We ran r2SCAN ΔSCF on r2SCAN+rVV10 geometries on a surface Ge atom (bonded to 4 Ge; 3.4 Å below the surface's top heavy atom; one of 8 alike) of Ge(100)-(2×1) with one SH and one H coadsorbed on each dimer in a non-alternating arrangement along the row (remark: its lab check passed, but had no case like this; a 3p hole stands in for the 3d one) and found that its vacuum-referenced Ge 3d5/2 core-level binding energy calibrated against one experimental peak is 34.12 eV, its Ge 3d5/2 core-level shift with respect to the substrate line is -0.04 eV, its Ge 3d5/2 core-level shift excluding final-state screening, relative to the same line of the substrate is -0.07 eV and its final-state contribution to the Ge 3d5/2 core-level shift relative to the substrate peak is 0.03 eV.

When a surface Ge atom (bonded to 3 Si, and to Si of the adsorbate; 0.4 Å below the adsorbate-free surface's top heavy atom) beside reacted SiMe2(NMe2)2 (split into C4H12NSi (on Ge and Si) and C2H6N (on Si)) on uncovered (100) face of Si0.5Ge0.5, reconstructed into asymmetric dimers with primitive (2×2) periodicity (adsorbate coverage of 0.82 per nm²) is calculated with PBEsol ΔSCF on r2SCAN+rVV10 geometries (remark: its lab check passed, but had no case like this; one random arrangement of the alloy; a 3p hole stands in for the 3d one; other products may be lower), the E_B(Ge 3d5/2) (adsorbate-free surface E_vac = 0, calibrated to one experimental line) is 34.04 eV and the Ge 3d5/2 core-level shift with respect to the substrate line is 0.11 eV.